First-principles data

We ran RPBE ΔSCF on r2SCAN+rVV10 geometries on a surface Ir atom (bonded to 9 Ir, and to I of the adsorbate; 1.2 Å below the adsorbate-free surface's top heavy atom) beside intact adsorbed HI on 0.25 ML O(fcc)/Ir(111)-(2×2) (coverage 0.98 per nm²) (remark: its lab check passed, but had no case like this; at best metastable, as a reacted form is lower) and found that its Ir 4f7/2 XPS peak position on a Fermi-referenced binding-energy scale calibrated with one measured line is 60.39 eV and its binding energy offset of the iridium 4f7/2 photoemission peak from the substrate's own peak is -0.42 eV.

When the O2CH⁻ + Sr DEA channel of gaseous Sr(O2CH) is calculated with B2GP-PLYP-D3(BJ)//ωB97X-D3(BJ) (remark: not checked against measurements), the thermodynamic energy threshold E_thr at 0 K is 1.25 eV.

We ran PBE0-D3(BJ)//ωB97X-D3(BJ) on gaseous C6F5 (name: pentafluorophenyl radical) (remark: this method's mean absolute error is over its lab check's limit) and found that its EA_ad is 3.00 eV.

When an O atom (bonded to 1 In, 1 Ga and 1 Zn; 2.75 Å from the defect) at interstitial H (charge -1; as H on metal; nearest metals In at 1.8 Å, Ga at 2.6 Å, Zn at 2.7 Å, Zn at 2.7 Å and In at 2.7 Å) in amorphous multicomponent oxide with In, Ga and Zn cations in a mole ratio of 2:1:1 is calculated with r²SCAN (remark: such values missed their lab check; a learned potential made the glass; usually not the lowest form at this charge; includes a lasting rearrangement of the glass), the ¹⁷O quadrupole coupling constant (C_Q) is 5.78 MHz and the EFG asymmetry parameter η is 0.55.

We ran HSE06 + Boltzmann transport with a constant mean free path on Pt2CuAl (space group P4/mmm) (r2SCAN structure) (remark: not checked against measurements) and found that its transverse orbital magnetoresistance ratio averaged over three axes for field times mean free path of 100 T nm is 1.8 %, its transverse orbital magnetoresistance ratio averaged over three axes for field times mean free path of 1000 T nm is 57 %, its relative resistivity change from orbital motion in a longitudinal magnetic field, averaged over three axes at Bℓ = 100 T nm is 0.81 % and its relative resistivity change from orbital motion in a longitudinal magnetic field, averaged over three axes at Bℓ = 1000 T nm is 21 %.

We ran B2GP-PLYP-D3(BJ)//ωB97X-D3(BJ) on the gas-phase dissociative ionization e⁻ + Mo(O)MeCl → Mo(O)Me⁺ + Cl + 2 e⁻ (remark: not checked against measurements) and found that its thermodynamic energy threshold E_thr at 0 K is 12.13 eV.

When the reaction H2O* + Cl* → HCl* + OH* on Si-terminated NiSi2(111) is calculated with rev-vdW-DF2 (remark: this method missed its lab check; a lower minimum lies just before the saddle; the top lies below the separated reactants or products), the activation energy relative to the separately adsorbed reactants is 0.15 eV.

When a free-standing Hf0.5Zr0.5O2 slab (parent phase: polar orthorhombic Pca21, orientation: (001), cation layers: 6) (polar axis c, Hf and Zr in alternate planes, 1×2 cell, with 2 × (OH⁻ added on the positive face and H⁺ added on the negative face), doped with 2 Y for Hf and 1 O vacancy per 53 Å² cell, dopants in the outermost cation layer at the polarization's negative face) is calculated with r2SCAN+rVV10 (remark: not checked against measurements), the E_sol (from bixbyite Y2O3, releasing m-HfO2) is -0.396 eV per Y.

When a Si atom (in Cl3Si; bonded to 3 Cl, and to O of the surface) of reacted SiCl4 (split into Cl3Si (on O) and Cl (on Zn)) on hydroxylated wurtzite ZnO(0001) (5.6 bridging OH/nm²) (coverage 0.92 per nm²) is calculated with PBEsol ΔSCF on r2SCAN+rVV10 geometries (remark: its lab check passed, but had no case like this; the slab has an unscreened polarization field; the slab's own field lowers the top's lines by roughly 0.2 eV against the substrate's; other products may be lower), the Si 2p3/2 binding energy (referenced to the vacuum level of the adsorbate-free surface, calibrated to one measured line) is 106.26 eV.

We ran r2SCAN+rVV10 on AlCl3 adsorbed on the clean m-HfO2(-111) surface (coverage 0.76 per nm², intact) (remark: not checked against measurements) and found that its adsorption energy with respect to 1/2 Al2Cl6(g) is -2.88 eV.

We ran r²SCAN on Co at the Σ27 (115)[1-10] symmetric tilt grain boundary in fcc Cu (1.0 solute atoms per nm²) (remark: this method missed its lab check; may depend on the cell's size; the solute's site lies off the boundary plane) and found that its minimum segregation energy over all sites, relative to the most stable bulk Cu site (negative if bound) is -0.02 eV.

When S_Si in TiSi2 (space group Fddd, no. 70) (with a the shortest axis and c the longest) is calculated with GGA-PBEsol (remark: not checked against measurements), the ΔE_f relative to the most stable S site (Ti-rich limit set by E_f = 0 for a native defect) is 0.00 eV, the ΔE_f relative to the most stable S site (Si-rich limit set by E_f = 0 for a native defect) is 0.00 eV and the formation energy relative to the most stable S site, at the midpoint of the chemical potential range is 0.00 eV.